* amorphous indium gallium zinc oxide with an atomic ratio of In:Ga:Zn = 2:3:1, Zn atom (bonded to 4 O; 3.20 Å from the defect) at an O vacancy with one H 2.5 Å away (charge -1; as H on metal; the missing O was bonded to 2 Ga and 1 Zn; the metals nearest to the vacant site are Ga at 1.4 Å, Zn at 1.6 Å, Ga at 2.9 Å, Ga at 3.4 Å and Zn at 3.4 Å): HSE06 on r2SCAN geometries (remark: such values missed their lab check; a learned potential made the glass; metals trap two of the electrons, and in HSE06 such forms are almost never as stable as charge +1) C_Q (e²qQ/h) of ⁶⁷Zn -36.7 MHz
* amorphous indium gallium zinc oxide with an atomic ratio of In:Ga:Zn = 5:1:6, O atom (bonded to 1 In and 3 Zn; 3.69 Å from the defect) at an O vacancy with one H 2.5 Å away (charge -1; as H on metal; the missing O was bonded to 2 In and 2 Zn; the metals nearest to the vacant site are In at 1.6 Å, In at 1.9 Å, In at 2.5 Å, Zn at 2.5 Å and Zn at 2.8 Å): HSE06 on r2SCAN geometries (remark: such values missed their lab check; a learned potential made the glass; it may ionize in a larger cell; metals trap two of the electrons, and in HSE06 such forms are almost never as stable as charge +1; includes a lasting rearrangement of the glass; the sign means little, as η is near 1) ¹⁷O quadrupolar coupling constant C_Q 2.00 MHz
* rutile stannic oxide, complex of an Al atom occupying a Sn lattice site and an Al atom occupying a Sn lattice site, charge -1, spin 1/2, about Cs symmetry, nucleus: Al with 6 O at 1.87 to 2.16 Å, part of the defect, 2.16 Å from the atom with the most spin: r2SCAN on HSE06 geometries quadrupole coupling constant CQ(²⁷Al) -3.50 MHz, Voronoi spin population of the atom -0.008 electrons
* a regular Al-Sn bond near the interface of amorphous Al2O3 on SnO(001), 0.7 Å into the SnO from interface 1, total charge 0, reaction: Al-Sn + HF → Al-F + H-Sn: HISS + transition-state theory with a kT/h prefactor (remark: one path at one site in one model; may include a change elsewhere in the stack; more than one step, with one saddle converged; not checked against measurements) log₁₀ of the forward reaction rate (s⁻¹) including zero-point energy at 125 °C -8.5, log₁₀ of the forward reaction rate (s⁻¹) including zero-point energy at 400 °C 0.5